Calculated properties

crystal, symmetry, system, functional, remark, result
Rb2SrIn, #123, at the lattice parameters of Ba2SrIn, HSE06, doubtful, density of states within about 0.2 eV of the Fermi level 1.193 states/eV per atom; mean Fermi velocity 2.314 10⁵ m/s
GePb3C3Sn, Amm2, -, vdW-DF-cx, -, density of states within about 0.2 eV of the Fermi level 0.165 states/eV per atom
Zn3SnS4, P4/mmm, -, r2SCAN, -, density of states within about 0.2 eV of the Fermi level 0.136 states/eV per atom
YHfPt4Si2, #187, at the lattice parameters of YHfPt4Ga2, LDA, -, density of states within about 0.2 eV of the Fermi level 0.184 states/eV per atom
Ca2DyO3, #164, -, HSE06, -, density of states within about 0.2 eV of the Fermi level 0.403 states/eV per atom; spin polarisation near the Fermi level -75.05 %; largest spin moment on one atom 4.228 μB
Ti4C2SbP, #187, -, WC, -, density of states within about 0.2 eV of the Fermi level 0.502 states/eV per atom
Au2SnSb, #166, -, HSE06, -, density of states within about 0.2 eV of the Fermi level 0.393 states/eV per atom; mean Fermi velocity 11.12 10⁵ m/s
Au3AsTe4, #121, +0.75% isotropic strain within the (001) plane, r2SCAN, -, "density of states within about 0.2 eV of the Fermi level 0.413 states/eV per atom; energy relative to the unstrained cell 0.427 meV/atom; mean in-plane stress, positive in tension 0.277 GPa"
cubic AuCaBi, -, -, MS0, -, density of states within about 0.2 eV of the Fermi level 0.116 states/eV per atom
Ca3InO, #221, -, PBEsol, -, "density of states within about 0.2 eV of the Fermi level 0.718 states/eV per atom; Drude plasma energy (mean over directions) 3.591 eV; resistivity times mean free path, ρλ (mean over directions) 15.58 10⁻¹⁶ Ω m²"
Sr2NbO4, #139, uniaxial [110] strain of +2%, vdW-DF-cx, -, "density of states within about 0.2 eV of the Fermi level 0.426 states/eV per atom; energy relative to the unstrained cell 2.275 meV/atom; uniaxial stress, positive in tension 2.554 GPa"
CaNiAg4, #187, -, r2SCAN+rVV10, -, density of states within about 0.2 eV of the Fermi level 0.375 states/eV per atom